Simulation summary

## isolated neutral Mg–Au diatomic system, lowest electronic state found, classical scattering by the repulsive part of the potential, by centre-of-mass energy
scalar-relativistic Hartree-Fock results
remark: not checked against measurements
diffusion cross section at 100 eV: 3.96 Å²
diffusion cross section at 300 eV: 2.39 Å²
diffusion cross section at 1000 eV: 1.23 Å²
diffusion cross section at 3000 eV: 0.616 Å²

## glassy InGaZnO4, Zn atom (neighbours O at 1.95, 1.98 and 2.02 Å; nearest metal Ga at 2.79 Å; 3.61 Å from the defect) at an O vacancy (charge +1; the missing O was bonded to 2 Ga and 1 Zn; nearest metals Ga at 2.3 Å, Zn at 2.7 Å, Ga at 3.2 Å, Ga at 3.3 Å and Zn at 3.5 Å)
LAK on r2SCAN geometries results
remark: not checked against measurements; a learned potential made the glass; the isotropic part lacks core polarization; this form is never the stable one in HSE06
⁶⁷Zn isotropic hyperfine parameter A_iso: 193 MHz
smallest-magnitude principal component of the zinc-67 hyperfine interaction: 182 MHz
intermediate-magnitude principal value of the ⁶⁷Zn hyperfine tensor: 186 MHz
principal ⁶⁷Zn HFCC (largest in magnitude): 212 MHz

## the reaction CHCHCC* → CCHCC* + H* on Al/Co-terminated CoAl(110)
harmonic transition-state theory on RPBE//rev-vdW-DF2 results
lg(k_fwd/s⁻¹) at 200 °C: 8.2
lg(k_fwd/s⁻¹) at 300 °C: 9.1
lg(k_fwd/s⁻¹) at 400 °C: 9.8
base-10 logarithm of the per-site reverse rate constant in s⁻¹ at 300 °C and unit coverages: 6.8

## perovskite-phase SrTiO3 with Ca occupying 4 of the Sr sites in 8 formula units, one quasi-random cell, (111) film at 0% biaxial strain, space group P1, pseudocubic axes a ≤ b ≤ c, single domain at 0 K and fixed strain
GGA-PBEsol results
remark: the same calculation in r2SCAN+rVV10 missed its lab check; the perovskite cell's tilts and polarity may come from its cation order; seems to include a switch that may be irreversible; the cell is polar, so this may be a frozen ferroelectric's response; omits the quantum motion that keeps real SrTiO3 non-polar
large-signal ε_r (E ⊥ film plane, ±1 MV/cm): 165
electric-field-induced polarisation at 1 MV/cm along the stiffer of the two film-normal directions: 9.16 μC/cm²
out-of-plane W_st at 1 MV/cm (stiffer field polarity): 4.00 J/cm³

## BHN(C(CH3)(NCH3))(CH3)* → BN(C(CH3)(NCH3))(CH3)* + H* on the Rh(111) surface
rev-vdW-DF2 results
breaking B-H bond distance at the TS: 1.94 Å
ν‡ (magnitude of the imaginary frequency, fixed slab): 327 cm-1
net Bader charge of the adsorbate at the transition state: 0.02 e
ΔZPE‡ (forward): -0.07 eV

## InP, Cd substitutional on In (Cd_In), charge -1, no free-carrier scattering, 1e20 defects/cm³
r2SCAN + T-matrix and Boltzmann transport results
remark: this method missed its lab check on dopants that give free carriers; the defect's scattering is probably a little low
lattice thermal conductivity at room temperature with defect scattering from force-constant changes only: 43.4 W m⁻¹ K⁻¹

## oxidative addition Pt(CH3)2(CO)2(g) + HCl(g) → PtH(CH3)2Cl(CO)2(g)
transition-state theory with Eckart tunneling on ωB97M-V//ωB97X-D3(BJ) results
remark: this method missed its lab check on rates; may be far slower at low pressure
log10 k at 100 °C (high-pressure limit, k in cm³ molecule⁻¹ s⁻¹): -37.3
log10 k at 200 °C (high-pressure limit, k in cm³ molecule⁻¹ s⁻¹): -32.3
log10 k at 300 °C (high-pressure limit, k in cm³ molecule⁻¹ s⁻¹): -28.9
log10 k at 400 °C (high-pressure limit, k in cm³ molecule⁻¹ s⁻¹): -26.5

## gaseous TaOCl2, name: dichlorooxotantalum
PBE0-D3(BJ)//ωB97X-D3(BJ) results
remark: not checked against measurements
IP_vert: 9.17 eV
adiabatic ionization energy (AIE): 8.65 eV
EA (vertical): 1.75 eV
EA (adiabatic): 1.78 eV
vertical photodetachment energy of the anion: 1.89 eV

## interstitial F at the coincidence interface of Al3Sc(111) with two sheets of graphene, one solute atom per 0.87 nm², matched at 3:16 surface cells, rotated by 30°, graphene strained by 1.8% and 1.8%
r2SCAN+rVV10 results
remark: not checked against measurements; an idealized interface, with no sites tried inside the graphene
free surface segregation energy, bulk Al3Sc interstitial site → Al3Sc fracture surface (negative when surface-bound): -2.52 eV

## O2/Ir(111) with 1.9 EtCp nm⁻² preadsorbed, 1.61 nm² cell
r2SCAN+rVV10//rev-vdW-DF2 results
remark: the same calculation in rev-vdW-DF2 missed its lab check on clean surfaces
adsorption energy, with more negative values meaning stronger binding: -1.65 eV

## cubic diamond (C), N on a lattice site (N_C), with the pure elements as reservoirs
rev-vdW-DF2 with HSE06 band edges results
remark: not checked against measurements
formation energy with the Fermi level at midgap: 2.99 eV
energetically most favorable charge state, Fermi level halfway between VBM and CBM: 1 e

## the gas-phase dissociative ionization e⁻ + ZrH3(SH) → ZrH3⁺ + SH + 2 e⁻
r2SCAN-D4//ωB97X-D3(BJ) results
remark: not checked against measurements
0 K thermochemical threshold energy: 11.52 eV

## one Ag atom on free-standing monolayer h-BN with a six-atom hole (one ring) whose 6 rim atoms each carry one H
RPBE on r2SCAN+rVV10 geometries results
remark: not checked against measurements
barrier to cross the sheet from its landing position: 0.96 eV

## acid hydrolysis of the Si–F bond in Si(OH)3-F by aqueous H3O⁺, 3 further explicit waters, etchant at 1 mol/L, associative path
r2SCAN-D4/SMD//B3LYP-D4 results
remark: this method missed its lab check; the change with temperature is unreliable; probably too high, as the hydronium must stay beside the bond
common logarithm of the transition-state theory (TST) rate per bond per second in 1 molar etchant at 80 °C: -2.1
common logarithm of the transition-state theory (TST) rate per bond per second in 1 molar etchant at 160 °C: -1.2

## amorphous In-Ga-Zn oxide (In:Ga:Zn = 2:2:1), O atom (bonded to 1 In, 1 Ga and 1 Zn at 1.81 to 2.15 Å), defect-free, quenched sample 3
HSE06 on r2SCAN geometries results
remark: such values missed their lab check; a learned potential made the glass
¹⁷O quadrupolar coupling constant C_Q: 6.05 MHz

## oxygen vacancy (V_O) in amorphous indium gallium zinc oxide with In:Ga:Zn = 2:1:2, 161-atom sample no. 3, Fermi level at the conduction band minimum, against ½O2
DD-PBE0 results
remark: a learned potential made the glass; not checked against measurements
formation energy E^f[X^q] of the lowest-energy site, q = +2: 2.70 eV
formation energy E^f[X^q] of the lowest-energy site, q = 0: 2.38 eV